Simulation summary

amorphous HfO2 with 6.7 OH per nm², then modified (added HCl: 6.7 per nm²), recoil ejection of H3O from the surface, non-covalently held H3O, kicked as one body along the outward normal with 3.361 eV, O depth 0.41 Å from the topmost atom, 1.19 nm² cell, 0 K, one trajectory
functional: r2SCAN molecular dynamics
remark: may be off, as the trajectory didn't conserve energy well; a learned potential made the glass
gain in potential energy (at 8.8 fs): 0.25 eV
gain in potential energy (at 18.9 fs): 0.81 eV
gain in potential energy (at 29.31 fs): 1.28 eV
gain in potential energy (at 43.31 fs): 1.65 eV
gain in potential energy (at 66.65 fs): 1.64 eV
gain in potential energy (at 86.06 fs): 1.64 eV